| compound | space group | case | method | remark | substitution energy [eV] |
|---|---|---|---|---|---|
| Zn$_6$Mg$_2$S$_7$Se | No. 6 | As$_{S}$ center (site 1 of 7), 1 in every 14 substituted | HSE06 | doubtful: it includes the strain energy of another functional's geometry | 2.79 |
| cadmium arsenide CdAs$_2$ | No. 98 | Pb$_{As}$ center, 1 in every 16 substituted | PBEsol | doubtful | 1.17 |
| Sc2Mn2CSi2 | I4/mmm | Ti substituting for Sc, 1 in 10 | PBEsol | - | 0.30 |
| orthorhombic CaTiO3 | Pnma | Ce substituting for Ca, 1 in 8 | r²SCAN | doubtful: it includes the strain energy of another functional's geometry | -0.59 |
| barium zirconium oxide Ba$_4$Zr$_3$O$_{10}$ | No. 139 | P$_{O}$ center (site 3 of 4), 1 in every 20 substituted | HSE06 | doubtful: it includes the strain energy of another functional's geometry | 5.93 |
| KYRuH6 | F-43m | Ba substituting for K, 1 in 8 | PBEsol | - | -0.31 |
| NaLi2CrO4 | I-42m | Ca substituting for Na, 1 in 4 | AM05 | doubtful: it includes the strain energy of another functional's geometry | -2.17 |
| magnesium mercury zinc sulfide MgHg$_2$Zn$_5$S$_8$ | No. 156 | Al$_{Zn}$ center (site 4 of 5), 1 in every 15 substituted | r²SCAN | - | 0.42 |
| Pt-Pd compound Pt$_7$Pd | No. 225 | Al$_{Pt}$ center (next to 12 Pt), 1 in every 28 substituted | LDA | doubtful: it includes the strain energy of another functional's geometry | -2.95 |
| Zr-Ni-Sn compound Zr$_4$NiSn | No. 124 | Pb$_{Sn}$ center, 1 in every 4 substituted | r²SCAN | - | 0.77 |
| Ca-Au-Bi compound CaAuBi | No. 36 | Cd$_{Au}$ center, 1 in every 8 substituted | optPBE-vdW | doubtful: it includes the strain energy of another functional's geometry | 0.84 |
| As2Se5 | Fdd2 | P substituting for Se (next to 1 As and 1 Se), 1 in 20 | HSE06 | doubtful: it includes the strain energy of another functional's geometry | 1.33 |